Calculated properties

Crystal	Space group	Method	Alloy formation enthalpy from the F-43m parent compounds CdS and CdSe [meV atom⁻¹]
Cd4Se3S	P-43m	HSE06	4.439